Simulation summary

Q: What does PET-OMAD-S (machine-learned potential) give for monoclinic AuSbO4 (C2/c)?
A: The atomic volume is 17 Å³/atom.

Task: estimate the PBEsol+D3(BJ) result for cubic CuAl5O8 (F-43m).
Answer: calculated band gap 1.0 eV

Q: What does GFN1-xTB (tight binding) give for tetragonal In5P4Sb (I-4)?
A: The frequency of the lowest Γ-point optical mode (negative values denote imaginary frequencies) is 41.69 cm^-1.

Task: estimate the LDA result for tetragonal RuCuGa2 (P4/mmm).
Answer: near-Fermi-level density of states (DOS, window half-width ≈ 0.2 eV) 0.492 states/eV per atom and average Fermi velocity 5.349 10⁵ m/s

Q: What does PBEsol give for MgCaTe2 (P4/mmm)?
A: The atomic volume is 29 Å³/atom.

Task: estimate the PBEsol result for tetragonal TaAg2Al3 (P4mm).
Answer: frequency of the lowest Γ-point optical mode (negative values denote imaginary frequencies) 39.81 cm^-1

Task: estimate the PBEsol result for La2TaNbSe8 (C2) (remark: without LO-TO splitting).
Answer: maximum zone-center phonon frequency (no LO-TO splitting) 267 cm^-1

Task: estimate the LDA result for tetragonal Ca2Zn2OSe2F2 (I4/mmm).
Answer: effective mass of electrons 0.35 mₑ